Computed values

Task: estimate the rev-vdW-DF2 result for cyclo[CH2CH2CH2CHCHCH] adsorbed on Ru(10-15).
Answer: shortest bond from adsorbate C to surface Ru 2.14 Å and longest C-C bond length within the adsorbate 1.53 Å